Simulation summary

GGA-PBEsol gives GaAl3P3As (R3m) (+2.4% axial strain along [0001] at fixed cross-section) a calculated lowest direct band-gap energy E_dir of 1.618 eV. SevenNet-l3i5+D3(BJ) (machine-learned potential) gives Sn2GeSiO8 (I-4) (remark: without LO-TO splitting) an ω_max(Γ) of 844 cm⁻¹. DFT-LDA predicts that Ni8Ge5Si3 (Pm) (remark: doubtful: it includes the strain energy of another functional's geometry) has an E_f of -0.35 eV per atom. CHGNet 0.3.0 (machine-learned potential) predicts that Zr3WO8 (P1) has a Hill-averaged shear modulus G_H of 45.54 GPa, a Young's modulus E in the Hill approximation of 125.1 GPa, a polycrystalline Poisson's ratio ν (Hill average) of 0.373, a polycrystalline longitudinal sound velocity of 5.845 km s⁻¹, a transverse acoustic velocity v_T in polycrystalline form of 2.626 km s⁻¹ and a Debye temperature from elastic constants of 382.4 K. PET-OMat-S (machine-learned potential) predicts that FeCoPtNi (Pmmm) has a Hill-averaged shear modulus G_H of 96.33 GPa and a Young's modulus E in the Hill approximation of 245.1 GPa. GGA-PBEsol predicts that Fe3Li3Se4 (Cm) (in the Fe3Cu3Se4 lattice) has an average nearest-neighbour interatomic distance of 2.368 Å and a first-shell ⟨d⟩ at the Li site of 2.519 Å. GGA-PBE predicts that MgZn2HgSe4 (Pmm2) (under biaxial strain of +1% in the (001) plane) has a longest Mg–neighbour distance in the first coordination sphere of 2.592 Å and a strain component in the direction normal to (001) of -1.226 %. r2SCAN+rVV10 predicts that NbTi3C2Si2 (Pmm2) (-0.5% biaxial strain in the (010) plane) has a density of states within about 0.2 eV of the Fermi energy of 0.582 states/eV per atom. GGA-PBE gives NbRuC (P-62m) a density of states within about 0.2 eV of the Fermi energy of 0.581 states/eV per atom. PET-MAD-S 1.6 (machine-learned potential) predicts that KNa2SbBr6 (P4/m) has a volume per atom of 36.0 Å³/atom. HSE gives SnSiO4 (P2) (-0.8% biaxial strain in the (100) plane) a calculated lowest direct band-gap energy E_dir of 4.010 eV. GGA-PBE gives BaCaZr2O6 (Fm-3m) a hole eff. mass (directional harmonic avg.) of 1.282 m₀.